DFT results

PBE0-D3(BJ) gives gaseous Ga(acac) (acac: acetylacetonato) a coordination bond length Ga-O, central atom to ligand of 2.034 angstrom, an intrinsic atomic orbital (IAO) charge of the central Ga atom of 0.42 e and an atoms-in-molecules (AIM) charge of the central Ga atom of 0.74 e.